Computed values

- free-standing Hf₀.₅Zr₀.₅O₂ slab (parent phase: polar orthorhombic Pca21, orientation: (011), cation layers: 6), P ∥ c, alternating Hf/Zr planes, unpassivated: PBEsol on r2SCAN+rVV10 geometries (remark: not checked against measurements; it may have no barrier to the lower form; only metastable) vacuum level difference between the polar faces (positive minus negative) -0.62 eV